formula  symmetry  functional  remark  result
Ga2Al2BN5  R3m  DFT-PBEsol  -  E_form -0.86 eV/atom
LaInSi2  P-3m1  hybrid DFT (HSE06)  without LO-TO splitting  highest phonon wavenumber at q = 0 (without LO–TO splitting) 314 cm-1